Computed values

## In-substituted wurtzite GaN (16.7% cation-site substitution), (0001) film at +3% biaxial strain, one quasi-random Ga40In8N48 cell
r²SCAN results
remark: the same calculation in r2SCAN+rVV10 missed its lab check
ε∞ perpendicular to c: 6.06
ε∞,∥: 6.01

## Sr/Ti co-substituted wurtzite GaN with cation-site fractions of 4.17% Sr and 4.17% Ti, stress-free, one quasi-random Ga44Sr2Ti2N48 cell
HSE results
remark: the same calculation in r2SCAN+rVV10 missed its lab check
ε∞ perpendicular to c: 5.27
ε∞,∥: 5.43

## Sc-substituted wurtzite GaN (16.7% cation-site substitution), (0001) film at +1% biaxial strain, one quasi-random Ga40Sc8N48 cell
GGA-PBEsol results
remark: the same calculation in r2SCAN+rVV10 missed its lab check
ε∞ perpendicular to c: 6.12
ε∞,∥: 6.28

## La-substituted wurtzite Ga0.75Sc0.25N (8.33% cation-site substitution), stress-free, one quasi-random Ga32Sc12La4N48 cell
DFT-LDA results
remark: the same calculation in r2SCAN+rVV10 missed its lab check
ε∞ perpendicular to c: 6.55
ε∞,∥: 6.66

## wurtzite Al0.67Sc0.33N with oxygen substituted on 12.5% of anion sites and a compensating cation-vacancy concentration of 4.17% of cation sites, stress-free, one quasi-random Al30Sc16N42O6 cell
DFT-LDA results
remark: the same calculation in r2SCAN+rVV10 missed its lab check
ε∞ perpendicular to c: 5.10
ε∞,∥: 5.29

## Zn/Hf co-substituted wurtzite AlN with cation-site fractions of 8.33% Zn and 8.33% Hf, stress-free, one quasi-random Al40Zn4Hf4N48 cell
HSE results
remark: the same calculation in r2SCAN+rVV10 missed its lab check
ε∞ perpendicular to c: 4.48
ε∞,∥: 4.72

## Y-substituted wurtzite GaN (8.33% cation-site substitution), (0001) film at +2% biaxial strain, one quasi-random Ga44Y4N48 cell
DFT-LDA results
remark: the same calculation in r2SCAN+rVV10 missed its lab check
ε∞ perpendicular to c: 6.07
ε∞,∥: 6.10

## wurtzite GaN with P on 4.17% of the anion sites, stress-free, Ga48P2N46 cell
DFT-LDA results
remark: the same calculation in r2SCAN+rVV10 missed its lab check
ε∞ perpendicular to c: 5.93
ε∞,∥: 6.18